DFT results

Task: estimate the HLE17 result for a two-dimensional crystal of NbSe2Cl2 (ΔL/L0 = +2% along the in-plane direction orthogonal to a shortest lattice vector, other dimensions clamped).
Answer: electron affinity χ 5.5 eV